amorphous indium gallium zinc oxide with an atomic ratio of In:Ga:Zn = 1:2:1, Ga atom (neighbours O at 1.87, 1.88, 1.89, 1.94 and 2.11 Å; nearest metal Ga at 2.92 Å; 3.05 Å from the defect) at interstitial H (charge 0; as H on metal; nearest metals Ga at 1.7 Å, Ga at 2.7 Å, In at 2.9 Å, Ga at 3.0 Å and Ga at 3.1 Å) / HSE06 on r²SCAN geometries (remark: a learned potential made the glass; this method's Ga and In couplings were 30 to 70% too small in two measured radicals; the isotropic part lacks core polarization; this form is never the stable one in HSE06) / ⁶⁹Ga isotropic hyperfine coupling constant: -7.9 MHz / ⁶⁹Ga principal hyperfine coupling (smallest in magnitude): -6.8 MHz / intermediate-magnitude principal value of the ⁶⁹Ga hyperfine tensor: -8.2 MHz / gallium-69 principal hyperfine parameter A of largest magnitude: -8.6 MHz
amorphous In-Ga mixed oxide with a molar In-to-Ga ratio of 1:5, Ga atom (neighbours O at 1.80, 1.85 and 1.87 Å; nearest metal Ga at 2.90 Å; 1.66 Å from the defect) at an O vacancy (charge +1; the missing O was bonded to 3 Ga; nearest metals Ga at 1.7 Å, Ga at 1.9 Å, Ga at 2.2 Å, Ga at 3.4 Å and Ga at 3.5 Å) / LAK on r²SCAN geometries (remark: not checked against measurements; a learned potential made the glass; the isotropic part lacks core polarization; this form is never the stable one in HSE06) / ⁶⁹Ga isotropic hyperfine coupling constant: 934 MHz / ⁶⁹Ga principal hyperfine coupling (smallest in magnitude): 880 MHz / intermediate-magnitude principal value of the ⁶⁹Ga hyperfine tensor: 884 MHz / gallium-69 principal hyperfine parameter A of largest magnitude: 1039 MHz
amorphous In-Ga mixed oxide with a molar In-to-Ga ratio of 1:1, Ga atom (neighbours O at 1.78, 1.79 and 1.90 Å; nearest metal In at 2.93 Å; 1.79 Å from the defect) at an O vacancy (charge +1; the missing O was bonded to 1 In and 2 Ga; nearest metals In at 1.5 Å, Ga at 1.8 Å, Ga at 3.5 Å, Ga at 3.5 Å and In at 3.5 Å) / HSE06 on r²SCAN geometries (remark: not checked against measurements; a learned potential made the glass; this method's Ga and In couplings were 30 to 70% too small in two measured radicals; the isotropic part lacks core polarization; this form is never the stable one in HSE06) / ⁶⁹Ga isotropic hyperfine coupling constant: 523 MHz / ⁶⁹Ga principal hyperfine coupling (smallest in magnitude): 474 MHz / intermediate-magnitude principal value of the ⁶⁹Ga hyperfine tensor: 475 MHz / gallium-69 principal hyperfine parameter A of largest magnitude: 618 MHz
amorphous Ga-Zn oxide (Ga:Zn = 1:1), Ga atom (neighbours O at 1.81, 1.83, 1.85 and 1.86 Å; nearest metal Zn at 3.05 Å; 4.11 Å from the defect) at an O vacancy (charge +1; the missing O was bonded to 2 Ga and 1 Zn; nearest metals Ga at 1.9 Å, Zn at 2.2 Å, Ga at 2.9 Å, Ga at 3.0 Å and Ga at 3.6 Å) / DFT (r2SCAN) (remark: not checked against measurements; a learned potential made the glass; this method's Ga and In couplings were 30 to 70% too small in two measured radicals; the isotropic part lacks core polarization; this form is never the stable one in HSE06) / ⁶⁹Ga isotropic hyperfine coupling constant: -24.4 MHz / ⁶⁹Ga principal hyperfine coupling (smallest in magnitude): -23.3 MHz / intermediate-magnitude principal value of the ⁶⁹Ga hyperfine tensor: -24.6 MHz / gallium-69 principal hyperfine parameter A of largest magnitude: -25.2 MHz
amorphous Ga-Zn mixed oxide with a molar Ga-to-Zn ratio of 5:1, Ga atom (neighbours O at 1.81, 1.84, 1.85 and 1.86 Å; nearest metal Ga at 2.82 Å; 2.36 Å from the defect) at an O vacancy holding two H (charge +1; as two H on metals; the missing O was bonded to 2 Ga and 2 Zn; nearest metals Ga at 2.0 Å, Zn at 2.0 Å, Zn at 2.3 Å, Ga at 2.4 Å and Ga at 3.3 Å) / DFT (r2SCAN) (remark: a learned potential made the glass; this method's Ga and In couplings were 30 to 70% too small in two measured radicals; the isotropic part lacks core polarization; this form is never the stable one in HSE06) / ⁶⁹Ga isotropic hyperfine coupling constant: -20.5 MHz / ⁶⁹Ga principal hyperfine coupling (smallest in magnitude): -17.7 MHz / intermediate-magnitude principal value of the ⁶⁹Ga hyperfine tensor: -21.5 MHz / gallium-69 principal hyperfine parameter A of largest magnitude: -22.4 MHz
amorphous indium gallium zinc oxide with an atomic ratio of In:Ga:Zn = 3:1:1, Ga atom (neighbours O at 1.79, 1.81 and 1.82 Å; nearest metal Zn at 2.89 Å; 1.99 Å from the defect) at an O vacancy (charge +1; the missing O was bonded to 2 In and 1 Ga; nearest metals In at 1.7 Å, Ga at 2.0 Å, In at 2.3 Å, In at 3.0 Å and In at 3.4 Å) / HSE06 on r²SCAN geometries (remark: not checked against measurements; a learned potential made the glass; it may ionize in a larger cell; this method's Ga and In couplings were 30 to 70% too small in two measured radicals; the isotropic part lacks core polarization; this form is never the stable one in HSE06) / ⁶⁹Ga isotropic hyperfine coupling constant: 449 MHz / ⁶⁹Ga principal hyperfine coupling (smallest in magnitude): 410 MHz / intermediate-magnitude principal value of the ⁶⁹Ga hyperfine tensor: 414 MHz / gallium-69 principal hyperfine parameter A of largest magnitude: 522 MHz
amorphous indium gallium zinc oxide with an atomic ratio of In:Ga:Zn = 1:3:6, Ga atom (neighbours O at 1.79, 1.81, 1.86 and 1.92 Å; nearest metal Zn at 2.86 Å; 4.04 Å from the defect) at an O vacancy (charge +1; the missing O was bonded to 1 Ga and 3 Zn; nearest metals Ga at 1.8 Å, Zn at 1.9 Å, Zn at 2.1 Å, Zn at 2.6 Å and Zn at 3.3 Å) / HSE06 on r²SCAN geometries (remark: not checked against measurements; a learned potential made the glass; this method's Ga and In couplings were 30 to 70% too small in two measured radicals; the isotropic part lacks core polarization; this form is never the stable one in HSE06) / ⁶⁹Ga isotropic hyperfine coupling constant: 26.2 MHz / ⁶⁹Ga principal hyperfine coupling (smallest in magnitude): 24.5 MHz / intermediate-magnitude principal value of the ⁶⁹Ga hyperfine tensor: 24.7 MHz / gallium-69 principal hyperfine parameter A of largest magnitude: 29.2 MHz
amorphous Ga2O3, Ga atom (neighbours O at 1.84, 1.85, 1.87 and 1.89 Å; nearest metal Ga at 2.93 Å; 4.32 Å from the defect) at an O vacancy (charge +1; the missing O was bonded to 3 Ga; nearest metals Ga at 1.7 Å, Ga at 2.1 Å, Ga at 2.4 Å, Ga at 3.2 Å and Ga at 3.4 Å) / HSE06 on r²SCAN geometries (remark: not checked against measurements; a learned potential made the glass; this method's Ga and In couplings were 30 to 70% too small in two measured radicals; the isotropic part lacks core polarization; this form is never the stable one in HSE06) / ⁶⁹Ga isotropic hyperfine coupling constant: 54.0 MHz / ⁶⁹Ga principal hyperfine coupling (smallest in magnitude): 52.1 MHz / intermediate-magnitude principal value of the ⁶⁹Ga hyperfine tensor: 52.5 MHz / gallium-69 principal hyperfine parameter A of largest magnitude: 57.6 MHz
amorphous InGaZnO4, Ga atom (neighbours O at 1.84, 1.84 and 1.90 Å; nearest metal Zn at 3.03 Å; 1.73 Å from the defect) with the most spin in its sphere at an O vacancy (charge +1; the missing O was bonded to 1 Ga and 2 Zn; nearest metals Ga at 1.7 Å, Zn at 2.1 Å, Zn at 2.4 Å, Ga at 3.2 Å and Ga at 3.4 Å) / LAK on r²SCAN geometries (remark: not checked against measurements; a learned potential made the glass; it may ionize in a larger cell; the isotropic part lacks core polarization; this form is never the stable one in HSE06) / ⁶⁹Ga isotropic hyperfine coupling constant: 2152 MHz / ⁶⁹Ga principal hyperfine coupling (smallest in magnitude): 2085 MHz / intermediate-magnitude principal value of the ⁶⁹Ga hyperfine tensor: 2085 MHz / gallium-69 principal hyperfine parameter A of largest magnitude: 2286 MHz
amorphous Ga-Zn mixed oxide with a molar Ga-to-Zn ratio of 2:1, Ga atom (neighbours O at 1.90, 1.90, 1.90 and 1.99 Å; nearest metal Zn at 2.85 Å; 1.7 Å from the defect) with the most spin in its sphere at an O vacancy (charge +1; the missing O was bonded to 2 Ga and 1 Zn; nearest metals Zn at 1.6 Å, Ga at 1.7 Å, Ga at 3.1 Å, Ga at 3.3 Å and Ga at 3.3 Å) / HSE06 on r²SCAN geometries (remark: not checked against measurements; a learned potential made the glass; this method's Ga and In couplings were 30 to 70% too small in two measured radicals; the isotropic part lacks core polarization; this form is never the stable one in HSE06) / ⁶⁹Ga isotropic hyperfine coupling constant: 1387 MHz / ⁶⁹Ga principal hyperfine coupling (smallest in magnitude): 1333 MHz / intermediate-magnitude principal value of the ⁶⁹Ga hyperfine tensor: 1335 MHz / gallium-69 principal hyperfine parameter A of largest magnitude: 1493 MHz
amorphous indium gallium zinc oxide with an atomic ratio of In:Ga:Zn = 1:3:2, Ga atom (neighbours O at 1.81, 1.84, 1.87 and 1.91 Å; nearest metal Ga at 2.77 Å; 3.61 Å from the defect) at an O vacancy (charge +1; the missing O was bonded to 3 Ga; nearest metals Ga at 1.9 Å, Ga at 1.9 Å, Ga at 2.1 Å, Ga at 3.5 Å and Ga at 3.6 Å) / HSE06 on r²SCAN geometries (remark: not checked against measurements; a learned potential made the glass; this method's Ga and In couplings were 30 to 70% too small in two measured radicals; the isotropic part lacks core polarization; this form is never the stable one in HSE06) / ⁶⁹Ga isotropic hyperfine coupling constant: 106 MHz / ⁶⁹Ga principal hyperfine coupling (smallest in magnitude): 101 MHz / intermediate-magnitude principal value of the ⁶⁹Ga hyperfine tensor: 101 MHz / gallium-69 principal hyperfine parameter A of largest magnitude: 115 MHz
amorphous Ga-Zn mixed oxide with a molar Ga-to-Zn ratio of 1:5, Ga atom (neighbours O at 1.82, 1.84 and 1.84 Å; nearest metal Zn at 2.88 Å; 1.71 Å from the defect) with the most spin in its sphere at an O vacancy (charge +1; the missing O was bonded to 1 Ga and 3 Zn; nearest metals Ga at 1.7 Å, Zn at 1.9 Å, Zn at 2.2 Å, Zn at 2.7 Å and Zn at 3.3 Å) / LAK on r²SCAN geometries (remark: not checked against measurements; a learned potential made the glass; the structure isn't a minimum in HSE06; the isotropic part lacks core polarization; this form is never the stable one in HSE06) / ⁶⁹Ga isotropic hyperfine coupling constant: 445 MHz / ⁶⁹Ga principal hyperfine coupling (smallest in magnitude): 394 MHz / intermediate-magnitude principal value of the ⁶⁹Ga hyperfine tensor: 397 MHz / gallium-69 principal hyperfine parameter A of largest magnitude: 545 MHz
amorphous In-Ga-Zn oxide (In:Ga:Zn = 2:1:2), Ga atom (neighbours O at 1.79, 1.86, 1.91 and 1.93 Å; nearest metal Zn at 2.88 Å; 3.27 Å from the defect) at interstitial H (charge 0; as H on metal; nearest metals Zn at 1.7 Å, Zn at 2.0 Å, In at 3.1 Å, Ga at 3.1 Å and Zn at 3.3 Å) / DFT (r2SCAN) (remark: a learned potential made the glass; the structure isn't a minimum in HSE06; this method's Ga and In couplings were 30 to 70% too small in two measured radicals; the isotropic part lacks core polarization; this form is never the stable one in HSE06) / ⁶⁹Ga isotropic hyperfine coupling constant: -32.6 MHz / ⁶⁹Ga principal hyperfine coupling (smallest in magnitude): -31.6 MHz / intermediate-magnitude principal value of the ⁶⁹Ga hyperfine tensor: -32.5 MHz / gallium-69 principal hyperfine parameter A of largest magnitude: -33.7 MHz
amorphous indium gallium zinc oxide with an atomic ratio of In:Ga:Zn = 2:3:1, Ga atom (neighbours O at 1.78, 1.80, 1.91 and 1.93 Å; nearest metal Ga at 2.95 Å; 4.72 Å from the defect) at an O vacancy (charge +1; the missing O was bonded to 1 In and 2 Ga; nearest metals Ga at 1.7 Å, In at 2.1 Å, Ga at 2.6 Å, Ga at 2.6 Å and Ga at 3.4 Å) / LAK on r²SCAN geometries (remark: not checked against measurements; a learned potential made the glass; the isotropic part lacks core polarization; this form is never the stable one in HSE06) / ⁶⁹Ga isotropic hyperfine coupling constant: 71.8 MHz / ⁶⁹Ga principal hyperfine coupling (smallest in magnitude): 68.3 MHz / intermediate-magnitude principal value of the ⁶⁹Ga hyperfine tensor: 68.7 MHz / gallium-69 principal hyperfine parameter A of largest magnitude: 78.3 MHz
amorphous indium gallium zinc oxide with an atomic ratio of In:Ga:Zn = 3:2:1, Ga atom (neighbours O at 1.84, 1.84 and 1.88 Å; nearest metal Ga at 3.03 Å; 1.98 Å from the defect) with the most spin in its sphere at an O vacancy (charge +1; the missing O was bonded to 2 In, 1 Ga and 1 Zn; nearest metals Ga at 2.0 Å, Zn at 2.5 Å, In at 2.7 Å, In at 3.1 Å and In at 3.6 Å) / DFT (r2SCAN) (remark: not checked against measurements; a learned potential made the glass; it may ionize in a larger cell; this method's Ga and In couplings were 30 to 70% too small in two measured radicals; the isotropic part lacks core polarization; this form is never the stable one in HSE06) / ⁶⁹Ga isotropic hyperfine coupling constant: 1967 MHz / ⁶⁹Ga principal hyperfine coupling (smallest in magnitude): 1904 MHz / intermediate-magnitude principal value of the ⁶⁹Ga hyperfine tensor: 1908 MHz / gallium-69 principal hyperfine parameter A of largest magnitude: 2088 MHz
amorphous indium gallium zinc oxide with an atomic ratio of In:Ga:Zn = 5:1:3, Ga atom (neighbours O at 1.82, 1.83 and 1.86 Å; nearest metal Zn at 2.84 Å; 1.65 Å from the defect) with the most spin in its sphere at an O vacancy (charge +1; the missing O was bonded to 1 In, 1 Ga and 1 Zn; nearest metals Ga at 1.6 Å, Zn at 1.7 Å, In at 2.3 Å, Zn at 3.4 Å and In at 3.5 Å) / LAK on r²SCAN geometries (remark: not checked against measurements; a learned potential made the glass; it may ionize in a larger cell; the isotropic part lacks core polarization; this form is never the stable one in HSE06) / ⁶⁹Ga isotropic hyperfine coupling constant: 1181 MHz / ⁶⁹Ga principal hyperfine coupling (smallest in magnitude): 1115 MHz / intermediate-magnitude principal value of the ⁶⁹Ga hyperfine tensor: 1116 MHz / gallium-69 principal hyperfine parameter A of largest magnitude: 1313 MHz
amorphous In-Ga mixed oxide with a molar In-to-Ga ratio of 3:1, Ga atom (neighbours O at 1.82, 1.84 and 1.84 Å; nearest metal Ga at 2.90 Å; 1.74 Å from the defect) with the most spin in its sphere at an O vacancy (charge +1; the missing O was bonded to 1 In and 2 Ga; nearest metals Ga at 1.7 Å, In at 2.1 Å, Ga at 2.1 Å, Ga at 3.2 Å and In at 3.2 Å) / DFT (r2SCAN) (remark: not checked against measurements; a learned potential made the glass; this method's Ga and In couplings were 30 to 70% too small in two measured radicals; the isotropic part lacks core polarization; this form is never the stable one in HSE06) / ⁶⁹Ga isotropic hyperfine coupling constant: 1432 MHz / ⁶⁹Ga principal hyperfine coupling (smallest in magnitude): 1365 MHz / intermediate-magnitude principal value of the ⁶⁹Ga hyperfine tensor: 1366 MHz / gallium-69 principal hyperfine parameter A of largest magnitude: 1563 MHz
amorphous In-Ga-Zn oxide (In:Ga:Zn = 1:4:1), Ga atom (neighbours O at 1.85, 1.89 and 1.89 Å; nearest metal Ga at 2.96 Å; 1.71 Å from the defect) with the most spin in its sphere at an O vacancy (charge +1; the missing O was bonded to 1 In and 2 Ga; nearest metals Ga at 1.7 Å, In at 2.2 Å, Ga at 2.7 Å, In at 3.4 Å and Ga at 3.4 Å) / LAK on r²SCAN geometries (remark: not checked against measurements; a learned potential made the glass; the isotropic part lacks core polarization; this form is never the stable one in HSE06) / ⁶⁹Ga isotropic hyperfine coupling constant: 2468 MHz / ⁶⁹Ga principal hyperfine coupling (smallest in magnitude): 2404 MHz / intermediate-magnitude principal value of the ⁶⁹Ga hyperfine tensor: 2408 MHz / gallium-69 principal hyperfine parameter A of largest magnitude: 2594 MHz
amorphous indium gallium zinc oxide with an atomic ratio of In:Ga:Zn = 5:1:6, Ga atom (neighbours O at 1.81, 1.83 and 1.87 Å; nearest metal In at 3.02 Å; 1.81 Å from the defect) with the most spin in its sphere at an O vacancy (charge +1; the missing O was bonded to 2 In, 1 Ga and 1 Zn; nearest metals Ga at 1.8 Å, In at 2.0 Å, Zn at 2.4 Å, In at 2.7 Å and In at 3.6 Å) / DFT (r2SCAN) (remark: not checked against measurements; a learned potential made the glass; this method's Ga and In couplings were 30 to 70% too small in two measured radicals; the isotropic part lacks core polarization; this form is never the stable one in HSE06) / ⁶⁹Ga isotropic hyperfine coupling constant: 1131 MHz / ⁶⁹Ga principal hyperfine coupling (smallest in magnitude): 1066 MHz / intermediate-magnitude principal value of the ⁶⁹Ga hyperfine tensor: 1069 MHz / gallium-69 principal hyperfine parameter A of largest magnitude: 1257 MHz
amorphous indium gallium zinc oxide with an atomic ratio of In:Ga:Zn = 2:1:1, Ga atom (neighbours O at 1.84, 1.86 and 1.92 Å; nearest metal In at 3.00 Å; 1.65 Å from the defect) with the most spin in its sphere at an O vacancy (charge +1; the missing O was bonded to 1 In, 1 Ga and 1 Zn; nearest metals Ga at 1.6 Å, In at 2.3 Å, Zn at 2.6 Å, Ga at 3.4 Å and Zn at 3.5 Å) / LAK on r²SCAN geometries (remark: not checked against measurements; a learned potential made the glass; the isotropic part lacks core polarization; this form is never the stable one in HSE06) / ⁶⁹Ga isotropic hyperfine coupling constant: 1918 MHz / ⁶⁹Ga principal hyperfine coupling (smallest in magnitude): 1842 MHz / intermediate-magnitude principal value of the ⁶⁹Ga hyperfine tensor: 1843 MHz / gallium-69 principal hyperfine parameter A of largest magnitude: 2069 MHz